Computed values

1. CaZrGeO₅ (P1̄), N-on-O substitution (NO), most favourable growth environment for this defect, position 2i, (x, y, z) = (0.31, 0.89, 0.63): r²SCAN with HSE06 band edges (remark: further charges may be stable) defect formation enthalpy with the Fermi energy at midgap 2.54 eV
2. PdSeO4 (C2/c), Nd on Pd's site, in equilibrium with the phases into which the crystal would decompose: r²SCAN with HSE06 band edges defect formation enthalpy with the Fermi energy at midgap 1.04 eV